DFT results

Compound, Symmetry, Case, Method, Remark, Result
Fe₁₃Co₃, "P4/mmm, tetragonal", "neutral Fe_Co (site 3 of 3), 32 atoms/cell", BEEF-vdW, -, mean density of states in a window of roughly ±0.4 eV centred on EF 0.744 states/eV per atom; spin polarization near EF -2.95 %; M_tot per cell 75.62 μB; largest local spin magnetic moment μ_spin 2.573 μB
Ti3HfCN3, Pm-3m, "neutral N vacancy, 32-atom cell, from the pure elements", r²SCAN, doubtful, defect formation energy 3.3 eV
Sc₃HfCu₂, "P4mm, tetragonal", -, SevenNet-l3i5 (machine-learned potential), -, lowest zone-centre optic mode frequency (negative when imaginary) 59.99 cm⁻¹
Ta4NbC4, I4/m, "(001) surface, 6.7 Å film", HSE, -, computed bandgap 0.0 eV